{"formula": "CaZrV2O8", "sg": "I-4m2", "case": "Ca on Zr's site, in the growth that favours it most", "xc": "r2SCAN with HSE06 band edges", "remark": "further charges may be stable", "E_form at the VBM (q = -1) [eV]": 4.92, "E_form at the VBM (q = -2) [eV]": 6.04}
{"formula": "CuScHfS4", "sg": "Imma", "case": "Nb on Hf's site, in the growth that favours it most", "xc": "r2SCAN with HSE06 band edges", "E_form at the VBM (q = +1) [eV]": -0.06, "E_form at the VBM (q = 0) [eV]": 0.55, "E_form at the VBM (q = -1) [eV]": 1.58, "E_form at the VBM (q = -2) [eV]": 3.01}
{"formula": "K₂Pb(OH)₆ (potassium hexahydroxyplumbate)", "sg": "R3̄", "case": "Hᵢ, in equilibrium with the phases into which the crystal would decompose", "xc": "r2SCAN with HSE06 band edges", "E_form at the VBM (q = +1) [eV]": -1.76, "E_form at the VBM (q = -1) [eV]": 4.32}
{"formula": "BeZn₂O₃", "sg": "Imm2", "case": "Zn_Be, in the growth that favours it most", "xc": "r2SCAN with HSE06 band edges", "E_form at the VBM (q = 0) [eV]": -0.01}